compound & case & theory & remark & ¹⁷O quadrupolar coupling constant C_Q [MHz] \\
\hline
amorphous InGaZnO4 of low density (5.53 g/cm³) & O atom (bonded to 1 In, 1 Ga and 2 Zn at 1.85 to 2.55 Å), defect-free, quenched sample 1 & HSE06 on r²SCAN geometries & such values missed their lab check; a learned potential made the glass; the sign means little, as η is near 1 & 2.04 \\